WC run on CsHN2MoO9 in P21/c (remark: doubtful: it includes the strain energy of another functional's geometry) finished: ΔHf = -1.07 eV/atom